formula, space group, system, theory, work function [eV]
InBi, P4/nmm, "(100) surface, 9.8 Å film", RPBE, 3.59